Compound; Symmetry; System; Functional; Result
PtS; P42/mmc; -1.5% uniaxial strain along [001]; PBEsol; average lateral strain 0.758 %
Al₃NiCoRu; P4mm; -; PBEsol; "electronic density of states near the Fermi level (within about 0.2 eV) 0.407 states/eV per atom; Hill-averaged shear modulus G_H 111.6 GPa; Young's modulus (Voigt–Reuss–Hill average) 280.4 GPa; C11 297.9 GPa; C12 142.7 GPa; C13 127.2 GPa"